First-principles data

r2SCAN ΔSCF predicts that Hf substituting for Al (Hf_Al) in rhombohedral lanthanum aluminum oxide (charge +1, atom: Al with 6 O at 1.90 to 1.91 Å, 5.4 Å from the defect) (remark: such values missed their lab check, which had only other elements) has an Al 2p BE shift vs. pristine crystal of 0.09 eV, an initial-state contribution to the Al 2p core-level shift relative to the perfect crystal of 0.09 eV and a ΔE_B(Al 2p) due to final-state effects (vs. the pristine host) of 0.00 eV.
RPBE on rescaled r2SCAN geometries gives a free-standing 1.14 nm thick (001) film of TaP [I41md] (8 atomic layers, unlike faces with the top one Ta-terminated, with 9 H atoms/nm² adsorbed in an ordered layer on the top face, 300 K, current along the less conductive in-plane <100> axis) (remark: not checked against measurements; for the clean film: functionals differ widely on its moments) a ballistic conductance relative to the clean film along the same crystal direction of 0.733.
DFT (r2SCAN) predicts that a Ga atom (neighbours O at 1.78, 1.85 and 1.95 Å; H at 1.53 Å; nearest metal Ga at 3.17 Å; 1.53 Å from the defect) at an O vacancy holding two H (charge 0; as two H on metals; the missing O was bonded to 1 In and 2 Ga; nearest metals Ga at 1.6 Å, Ga at 2.1 Å, In at 2.4 Å, Ga at 3.2 Å and Ga at 3.6 Å) in amorphous In-Ga-O with In:Ga = 1:5 (remark: not checked against measurements; a learned potential made the glass; with the core hole its sign may differ) has an initial-state Ga 1s core-level binding energy shift relative to the Ga average in the defect-free film of -0.65 eV and an initial-state Ga 1s core-level binding energy shift relative to the same atom in the defect-free structure of -0.20 eV.
DFT-LDA gives SnSSe (Se-Sn-S from the top) on SnS2 halfway between AbC AcB and AbC BaC stacking (bottom-up stacking notation, uppercase anions, strained into a commensurate 1×1 cell) (remark: not checked against measurements) an energy referenced to the AbC AcB stacking order of 20.65 meV per unit cell, a d_int (distance between the layers' facing atomic planes) of 2.910 Å and a Δφ (electrostatic potential in vacuum, above minus below) of 289.7 mV.
G0W0@ωB97X-D3(BJ)//ωB97X-D3(BJ) gives gaseous TiHCl3 (name: trichlorohydridotitanium) (remark: not checked against measurements) a negative of the energy of occupied level 7 relative to vacuum, counted from the highest, degenerate levels grouped of 14.1 eV and a negative of the energy of occupied level 8 relative to vacuum, counted from the highest, degenerate levels grouped of 25.0 eV.
DD-PBE0 on r2SCAN geometries gives an extra Y atom in amorphous SiO2 with one OH group to six Si (charge 0, mean over cells' lowest sites) (remark: not checked against measurements; the glass is a bond-switching model) a solution energy relative to an isolated Y atom of -5.06 eV.
r2SCAN on r2SCAN+rVV10 geometries gives a substrate-free Hf0.5Zr0.5O2 film 6 cation layers thick, cut parallel to the (001) plane of the monoclinic P21/c crystal (Hf and Zr in alternate planes, 2×1 cell, bare, doped with 1 Ti for Hf per 53 Å² cell, dopants in the outermost cation layer at the face with the lower vacuum level before doping) (remark: the same calculation in r2SCAN+rVV10 missed its lab check; includes a lasting rearrangement of the host) an energy change on moving Ti from the slab centre to this site (negative if favourable) of -0.803 eV per Ti.
DFT (r2SCAN) predicts that an O atom (bonded to 1 In and 3 Ga; 2.82 Å from the defect) at an O vacancy (charge 0; the missing O was bonded to 2 In and 2 Ga; nearest metals In at 1.8 Å, Ga at 2.1 Å, Ga at 2.1 Å, In at 2.6 Å and Ga at 3.3 Å) in amorphous In-Ga-O with In:Ga = 1:2 (remark: not checked against measurements; a learned potential made the glass; with the core hole its sign may differ) has an initial-state O 1s core-level binding energy shift relative to the O average in the defect-free film of 0.12 eV and an initial-state O 1s core-level binding energy shift relative to the same atom in the defect-free structure of 0.01 eV.
binary-encounter-Bethe (BEB) theory on G0W0 levels//ωB97X-D3(BJ) gives gaseous ZnF(NH2) (name: amidofluorozinc) (remark: this method missed its lab check) a total electron-impact ionization cross section at the peak of 6.82 Å².
PBEsol on HSE06 geometries predicts that the Sc-N pair (Sc_Al–N_i) in 2H-aluminum nitride (charge 0, spin 1/2, about Cs symmetry, nucleus: N with 4 Al at 1.87 to 1.90 Å, 2.74 Å from the atom with the most spin, mean of 2 alike) has an a_iso(¹⁴N) of 8.96 MHz, a ¹⁴N dipolar HFCC A_dip (A∥ = A_iso + 2A_dip) of 2.33 MHz and a local spin population from Voronoi analysis of 0.045 electrons.
harmonic transition-state theory on optB88-vdW//rev-vdW-DF2 gives the loss of one H atom from adsorbed CH3CH(CH3)OH to the Mo(110) surface, leaving CH3C(CH3)OH* and H*, at a C6H6 precoverage of 1.7 per nm² (1.75 nm² surface supercell) (remark: the same calculation in rev-vdW-DF2 missed its lab check on clean surfaces' barriers; any barrier to entering the layer is left out; may be too fast, as any rise to the separated fragments isn't counted) a log10 of the reactive sticking coefficient at 300 °C, neglecting site blocking by the layer of -3.5.
r2SCAN+rVV10 predicts that the reaction Fe* + 2 HCl(g) + pyridine(g) → FeCl2(py)(g) + H2(g) (py = pyridine) at the added Fe atom (originally bonded to 4 Fe) on Fe(110) with an adatom (surface unit cell of 1.44 nm²) (remark: not checked against measurements) has an overall reaction energy per atom removed of -1.49 eV.